DFT results

We ran r2SCAN on AlGa₅As₂Sb₄ [Pmm2, No. 25] and found that its unit-cell edge length a is 4.241 Å, its b lattice parameter is 4.242 Å and its lattice constant c is 17.91 Å.
We ran HSE06 on SnPd₆Sb₂ [P6̄2m, No. 189] and found that its density of states N(E) averaged over approximately EF ± 0.2 eV is 0.295 states/eV per atom.
When substitutional nickel on the rhodium site (NiRh) in Al₄RhYGe₂ [R3̄m, No. 166] (1 out of 4) is calculated with r2SCAN+rVV10 (remark: doubtful), the substitution energy E_sub is 0.85 eV.
We ran PET-OMat-S (machine-learned potential) on the Ni₂MgAs(010) surface [Cmcm, No. 63] (film thickness 9.6 Å) and found that its surface formation energy is 1.13 J/m^2.
When the NiZrSi(112̄0) surface [P6₃mc, No. 186] (film thickness 6.0 Å) is calculated with HSE12s (remark: doubtful: the cells may differ in a second way, such as a distortion that only some of them made, so their differences needn't come from the stated change), the density of states N(E) averaged over approximately EF ± 0.2 eV is 0.503 states/eV per atom.
When substitutional zinc on the cobalt site (ZnCo) in Co₃FeMg₂ [R3̄m, No. 166] (1 out of 12) is calculated with PBEsol, the density of states N(E) averaged over approximately EF ± 0.4 eV is 1.024 states/eV per atom, the spin polarization near the Fermi level is -40.07 % and the max. atomic spin moment ms is 2.281 μB.
We ran r2SCAN on substitutional vanadium on the titanium site in Co₆NbTi [Fm3̄m, No. 225] (1 out of 4) and found that its density of states N(E) averaged over approximately EF ± 0.4 eV is 0.929 states/eV per atom.
When the AgCo(101̄0) surface [P3̄m1, No. 164] (film thickness 4.7 Å) is calculated with PBEsol+DMFT, the long-time d-shell moment in the paramagnet (maximum over sites) is 1.456 μB, the largest instantaneous d-shell magnetic moment is 1.810 μB and the effective mass enhancement is 4.452.
When substitutional gold on the platinum site (AuPt) (site 1 of 4) in Pt₉Ti₂Ge [P4/mmm, No. 123] (1 out of 18) is calculated with HSE06, the substitution energy E_sub is 1.06 eV.
We ran r2SCAN on Ni8Si7Ge [R3] and found that its mass per unit volume is 6.765 g/cm³, its mean nearest-neighbor separation is 2.345 Å, its unit-cell edge length a is 6.341 Å, its lattice constant c is 15.62 Å, its mean nearest-neighbour (NN) distance of silicon for a coordination number of 7 is 2.401 Å and its mean nearest-neighbour (NN) distance of germanium for a coordination number of 7 is 2.453 Å.
We ran r2SCAN on LaPSe [Pnma] and found that its volume is 24.4 Å3/atom.
When Ge substituting for Sn in Pb5SnS5Se [P3m1] (1 in 4) is calculated with SevenNet-0 (machine-learned potential), the substitution energy E_sub is 0.43 eV.